First-principles data

With DFT (PBEsol), we obtain for charge-compensated La/Gd co-doped polar orthorhombic HfO2 (Pca2_1) with La on 3.12% and Gd on 3.12% of cation sites and vacancies on 1.56% of O sites (stress-free, one quasi-random Hf30LaGdO63 cell, lowest unconstrained path found for polarization reversal in 32 formula units) (remark: not checked against measurements) a ΔEsw (switching barrier) of 45.8 meV per formula unit.

With r2SCAN+rVV10, we obtain for polar orthorhombic (Pca21) HfO2 with uncompensated vacancies on 3.12% of the O sites (stress-free, Hf32O62 cell, uniform polarization reversal with oxygen crossing the cation planes, through Pbcm) (remark: not checked against measurements) a ΔEsw (switching barrier) of 146.4 meV per formula unit, a ΔE(reversed − initial), same dopant site occupancy of 0.0 meV per formula unit and a Ps = ΔP/2 along the c axis of 66.9 μC cm⁻².

With r2SCAN+rVV10, we obtain for wurtzite-type AlN with zinc substituted on 4.17% and titanium on 4.17% of the cation sites (stress-free, one quasi-random Al44Zn2Ti2N48 cell, uniform polarization reversal through the layered hexagonal structure) (remark: not checked against measurements) a ΔEsw (switching barrier) of 205.3 meV per formula unit, a ΔE(reversed − initial), same dopant site occupancy of 2.0 meV per formula unit and a Ps = ΔP/2 along the c axis of 133.3 μC cm⁻².

With r2SCAN+rVV10, we obtain for wurtzite AlN ((0001) film at -1% biaxial strain, lowest unconstrained path found for polarization reversal in 48 formula units) (remark: not checked against measurements) a ΔEsw (switching barrier) of 101.4 meV per formula unit.

With r2SCAN meta-GGA, we obtain for polar orthorhombic (Pca21) HfO2 ((001) film at +1% biaxial strain, uniform polarization reversal with oxygen crossing the cation planes, through Pbcm) (remark: not checked against measurements) a ΔEsw (switching barrier) of 186.9 meV per formula unit and a Ps = ΔP/2 along the c axis of 70.6 μC cm⁻².

With DFT-LDA, we obtain for polar orthorhombic ZrO2 (space group 29) with cation-site Ba at 3.12% and compensating O vacancies on 1.56% of the O sublattice ((001) film at +1% biaxial strain, one quasi-random Zr31BaO63 cell, uniform polarization reversal through the tetragonal structure) (remark: not checked against measurements; the tetragonal structure is no minimum here, so the path may pass by others) a ΔEsw (switching barrier) of 46.4 meV per formula unit, a ΔE(reversed − initial), same dopant site occupancy of 39.2 meV per formula unit and a Ps = ΔP/2 along the c axis of 46.7 μC cm⁻².

With DFT (PBEsol), we obtain for AlN (wurtzite), La content 16.7% of cation sites ((0001) film at -2% biaxial strain, one quasi-random Al40La8N48 cell, uniform polarization reversal through the layered hexagonal structure) (remark: not checked against measurements) a ΔEsw (switching barrier) of 460.5 meV per formula unit, a ΔE(reversed − initial), same dopant site occupancy of 10.3 meV per formula unit and a Ps = ΔP/2 along the c axis of 130.6 μC cm⁻².

Calculations on polar orthorhombic (Pca21) HfO2 with Ce on 12.5% of the cation sites (stress-free, one quasi-random Hf28Ce4O64 cell, lowest unconstrained path found for polarization reversal in 32 formula units) with DFT (PBEsol) (remark: not checked against measurements; its saddle is one of uniform reversal) yield a ΔEsw (switching barrier) of 50.9 meV per formula unit.

Calculations on AlN (wurtzite), Gd content 33.3% of cation sites ((0001) film at +2% biaxial strain, one quasi-random Al32Gd16N48 cell, uniform polarization reversal through the layered hexagonal structure) with DFT (PBEsol) (remark: not checked against measurements) yield a ΔEsw (switching barrier) of 244.0 meV per formula unit and a ΔE(reversed − initial), same dopant site occupancy of 1.4 meV per formula unit.

Calculations on polar orthorhombic Hf0.5Zr0.5O2 (space group 29) with cation-site Sc at 6.25% and compensating O vacancies on 1.56% of the O sublattice ((111) film at -2% biaxial strain, one quasi-random Hf15Zr15Sc2O63 cell, uniform polarization reversal with the polar and spacer layers swapping roles) with r2SCAN meta-GGA (remark: not checked against measurements) yield a ΔEsw (switching barrier) of 49.0 meV per formula unit, a ΔE(reversed − initial), same dopant site occupancy of 17.9 meV per formula unit and a Ps = ΔP/2 along the c axis of 52.7 μC cm⁻².

Calculations on polar orthorhombic Hf0.5Zr0.5O2 (space group 29) with cation-site Fe at 12.5% and compensating O vacancies on 3.12% of the O sublattice (stress-free, one quasi-random Hf14Zr14Fe4O62 cell, uniform polarization reversal through the tetragonal structure) with r2SCAN+rVV10 (remark: not checked against measurements) yield a ΔEsw (switching barrier) of 73.6 meV per formula unit, a ΔE(reversed − initial), same dopant site occupancy of 61.8 meV per formula unit and a Ps = ΔP/2 along the c axis of 42.7 μC cm⁻².

With DFT (PBEsol), we obtain for charge-compensated La/Al co-doped polar orthorhombic Hf0.5Zr0.5O2 (Pca2_1) with La on 6.25% and Al on 6.25% of cation sites and vacancies on 3.12% of O sites (stress-free, one quasi-random Hf14Zr14La2Al2O62 cell, uniform polarization reversal with the polar and spacer layers swapping roles) (remark: not checked against measurements; the polar phase is strongly distorted; includes an atom's hop to another site) a ΔEsw (switching barrier) of 18.1 meV per formula unit, a ΔE(reversed − initial), same dopant site occupancy of 8.1 meV per formula unit and a Ps = ΔP/2 along the c axis of 41.4 μC cm⁻².